Cu4ZnHgGe2S2Se6 (Cm) by DFT (PBEsol) -> formation energy -0.31 eV per atom
tetragonal EuZn<sub>2</sub>Sn<sub>2</sub>(1 0 0) surface (#129), 4.5 Å film by MACE-MPA-0 (machine-learned potential) -> surface energy 0.61 J/m²
tetragonal WCr<sub>4</sub> (#87), point defect H<sub>i</sub><sup>0</sup>, 25-atom cell, W-rich by DFT-LDA (remark: doubtful: it includes the strain energy of another functional's geometry) -> formation energy 0.02 eV
Sr2ZrTiO6 (C2/m), neutral Ti-on-Sr antisite, 30-atom cell by r2SCAN+rVV10 -> net spin moment of the cell 2 μB, largest spin moment on one atom 0.791 μB